Simulation summary

r2SCAN+rVV10 gives Mo(NMe2)4 adsorbed on Si(100)-(2×1), with one H on each dimer atom (adsorbed without dissociation, 0.85/nm²) (remark: the gap nearly closes, so it's sensitive to the cell and method) a shortest nonbonded distance from adsorbate H to surface H of 2.27 Å.
r2SCAN+rVV10 predicts that B2H6 on alpha-cristobalite SiO2(101) bearing 4.9 surface Si-CH3 groups per nm² (adsorbed without dissociation, 0.61/nm²) has a shortest nonbonded distance from adsorbate H to surface H of 2.40 Å and a largest change in B-H bond length on adsorption of 0.003 Å.